compound & space group & system & theory & remark & result \\
\hline
RbCl$_{2}$ & I4/mmm, #139 & point defect Se$_\text{Cl}$ (6-fold site), 1/20 substitution & DFT (r2SCAN) & doubtful: the cell's symmetry or starting geometry may have kept it from a lower structure & mean dopant–nearest-neighbour distance 2.226 angstrom \\
CaTiF$_{6}$ & Fm$\bar{3}$m, #225 & point defect Cl$_\text{F}$, 1/24 substitution & DFT (r2SCAN) & - & mean dopant–nearest-neighbour distance 2.344 angstrom; volumetric strain based on volume per atom -6.457 % \\
Fr$_{2}$CuF$_{6}$ & Fm$\bar{3}$m, #225 & point defect Cl$_\text{F}$, 1/24 substitution & DFT (r2SCAN) & - & mean dopant–nearest-neighbour distance 2.170 angstrom; volumetric strain based on volume per atom 1.415 % \\
ReOCl$_{4}$ & I4, #79 & point defect P$_\text{O}$, 1/5 substitution & r²SCAN+rVV10 & - & mean dopant–nearest-neighbour distance 2.059 angstrom; volumetric strain based on volume per atom 5.183 % \\
CsICl$_{6}$ & R$\bar{3}$m, #166 & point defect Se$_\text{Cl}$, 1/24 substitution & DFT (r2SCAN) & - & mean dopant–nearest-neighbour distance 2.128 angstrom; volumetric strain based on volume per atom 14.53 % \\
MgO$_{8}$Cl$_{2}$ & P2$_{1}$/c, #14 & point defect F$_\text{O}$ (site 4 of 4), 1/32 substitution & DFT (r2SCAN) & doubtful: a label or description may not fit the structure that was computed & mean dopant–nearest-neighbour distance 1.888 angstrom \\
TlBr$_{2}$I & C2/m, #12 & point defect Se$_\text{Br}$, 1/16 substitution & rVV10 & - & mean dopant–nearest-neighbour distance 2.584 angstrom; volumetric strain based on volume per atom 0.819 % \\
AgBC4N4 & P-43m & Br substituting for N, 1 in 16 & DFT (r2SCAN) & - & mean dopant–nearest-neighbour distance 1.863 angstrom; volumetric strain based on volume per atom -0.711 % \\
Cu2C3S3 & P-1 & Sn substituting for S (site 2 of 3), 1 in 12 & DFT (r2SCAN) & - & mean dopant–nearest-neighbour distance 2.166 angstrom; volumetric strain based on volume per atom 1.832 % \\
AsS$_{2}$ & P2$_{1}$, #4 & point defect Co$_\text{S}$ (site 3 of 8), 1/16 substitution & r²SCAN+rVV10 & - & mean dopant–nearest-neighbour distance 2.140 angstrom; volumetric strain based on volume per atom 0.173 % \\
RbNa2TaSe4 & I-42m & P substituting for Se, 1 in 16 & DFT (PBEsol) & - & mean dopant–nearest-neighbour distance 2.335 angstrom \\
CsCOF$_{3}$ & P2$_{1}$/c, #14 & point defect N$_\text{O}$, 1/4 substitution & hybrid DFT (HSE06) & - & mean dopant–nearest-neighbour distance 1.315 angstrom \\